{"formula": "Bi2SnCaO8", "sg": "Cmmm, no. 65", "xc": "r2SCAN", "VRH shear modulus G [GPa]": 65.59, "modulus of elasticity (Hill average) [GPa]": 170.8, "isotropic Poisson ratio (VRH)": 0.302, "longitudinal sound velocity vl (polycrystalline) [km/s]": 5.690, "transverse sound velocity vt of the polycrystalline aggregate [km/s]": 3.031, "ΘD (elastic) [K]": 421.8}
{"formula": "Cu4YCa", "sg": "F-43m, no. 216", "xc": "PBEsol", "electronic DOS in a window of about ±0.2 eV centered on the Fermi energy [states/eV per atom]": 0.603, "VRH shear modulus G [GPa]": 34.36, "modulus of elasticity (Hill average) [GPa]": 90.83, "elastic stiffness constant C11 [GPa]": 125.0, "elastic stiffness constant C12 [GPa]": 64.79, "elastic stiffness constant C44 [GPa]": 37.51}
{"formula": "C8H8BrNO2", "sg": "P21, no. 4", "xc": "rVV10", "me* [mₑ]": 4.18}
{"formula": "ordered GeHgS1.5Te0.5", "sg": "Cm, no. 8", "xc": "PET-MAD-S 1.6 (machine-learned potential)", "lowest Γ-point phonon frequency excluding acoustic modes (imaginary reported as negative) [cm^-1]": 10.58}